crystal & case & functional & remark & result \\
\hline
amorphous SiO2 with 4.1 OH/nm² & reaction O-H* + ZnEt2 → O-ZnEt* + C2H6 (ZnEt2 = diethylzinc) at a full inhibitor layer of (dimethylamino)trimethylsilane (bound by SiMe3(NMe2) + H* → SiC3H9* + C2H7N; 2.8 per nm²), 1.45 nm² supercell, gas pressure 10 Pa & transition-state theory on ωB97M-V//r²SCAN+rVV10 & not checked against measurements; one patch of a glass that a learned potential made; the slab has a lower form; with estimated vibrations & log10 of the net turnover frequency in s⁻¹ at 150 °C, neglecting competing reactions -6.9; log10 of the net turnover frequency in s⁻¹ at 250 °C, neglecting competing reactions -5.9; log10 of the net turnover frequency in s⁻¹ at 350 °C, neglecting competing reactions -5.2 \\
clean W(110) surface & reaction MoCl5 → MoCl4* + Cl* at a full inhibitor layer of C6H6 (bound by C6H6 → C6H5* + ½ H2; 2.7 per nm²), less one molecule per cell,, 1.48 nm² supercell, gas pressure 10 Pa & transition-state theory on rev-vdW-DF2//r²SCAN+rVV10 & not checked against measurements; from a constrained structure, not a true saddle; its electronic state is in doubt; the product can fall back, so it assumes a further step that takes 1 s; with estimated vibrations & log10 of the net turnover frequency in s⁻¹ at 250 °C, neglecting competing reactions 0.0; log10 of the net turnover frequency in s⁻¹ at 400 °C, neglecting competing reactions 0.2; log10 of the net turnover frequency in s⁻¹ at 550 °C, neglecting competing reactions 0.4 \\
a-Si3N4 with 4.3 NH2/nm² and 4.3 NH/nm² & reaction RuO4 → RuO4* (in which the surface's Si-N bond parts) at a full inhibitor layer of 2,2,6,6-tetramethyl-3,5-heptanedione (enol) (bound by Hthd + NH2* → C11H19O2* + NH3; 1.7 per nm²), 1.16 nm² supercell, gas pressure 10 Pa & transition-state theory on rev-vdW-DF2//r²SCAN+rVV10 & not checked against measurements; a structure isn't fully relaxed; from a constrained structure, not a true saddle; its edge-sharing tetrahedra may be unusually reactive; its electronic state is in doubt; one patch of a glass that a learned potential made; other bonds change too; the final products' energy is unknown; the slab has a lower form; with estimated vibrations & log10 of the net turnover frequency in s⁻¹ at 150 °C, neglecting competing reactions -40.4; log10 of the net turnover frequency in s⁻¹ at 250 °C, neglecting competing reactions -32.5; log10 of the net turnover frequency in s⁻¹ at 350 °C, neglecting competing reactions -27.1 \\
clean Ru(0001) surface & reaction Hf(NEtMe)4 → Hf(NEtMe)3* + NEtMe* (Hf(NEtMe)4 = tetrakis(ethylmethylamido)hafnium) at a full inhibitor layer of 3-hexyne (bound by hexyne → C6H9* + ½ H2; 3.2 per nm²), less one molecule per cell,, 1.57 nm² supercell, gas pressure 10 Pa & transition-state theory on r²SCAN+rVV10 & not checked against measurements; a structure isn't fully relaxed; from a constrained structure, not a true saddle; the final products' energy is unknown; with estimated vibrations & log10 of the net turnover frequency in s⁻¹ at 150 °C, neglecting competing reactions -23.2; log10 of the net turnover frequency in s⁻¹ at 250 °C, neglecting competing reactions -20.1; log10 of the net turnover frequency in s⁻¹ at 350 °C, neglecting competing reactions -17.9 \\
amorphous Al2O3 with 7.2 OH/nm² & reaction [C6H6N]* + Mo(CO)6 → [C6H6N]Mo(CO)5* + CO at a full inhibitor layer of aniline (bound by aniline + OH* → C6H6N* + H2O; 4.5 per nm²), less one molecule per cell,, 1.11 nm² supercell, gas pressure 10 Pa & transition-state theory on rev-vdW-DF2//r²SCAN+rVV10 & not checked against measurements; one patch of a glass that a learned potential made; the slab has a lower form; with estimated vibrations & log10 of the net turnover frequency in s⁻¹ at 150 °C, neglecting competing reactions -19.0; log10 of the net turnover frequency in s⁻¹ at 250 °C, neglecting competing reactions -15.5; log10 of the net turnover frequency in s⁻¹ at 350 °C, neglecting competing reactions -13.0 \\
amorphous HfO2 with 6.7 OH/nm² & reaction [C2H3O2]* + Ru(tmm)(CO)3 → [C2H3O2]Ru(tmm)(CO)2* + CO (Ru(tmm)(CO)3 = tricarbonyl(trimethylenemethane)ruthenium) at a full inhibitor layer of acetic acid (bound by AcOH + OH* → C2H3O2* + H2O; 6.7 per nm²), less one molecule per cell,, 1.19 nm² supercell, gas pressure 10 Pa & transition-state theory on HSE06-D3(BJ)//r²SCAN+rVV10 & not checked against measurements; an unconfirmed saddle; one patch of a glass that a learned potential made; with estimated vibrations & log10 of the net turnover frequency in s⁻¹ at 150 °C, neglecting competing reactions -15.5; log10 of the net turnover frequency in s⁻¹ at 250 °C, neglecting competing reactions -12.6; log10 of the net turnover frequency in s⁻¹ at 350 °C, neglecting competing reactions -10.7 \\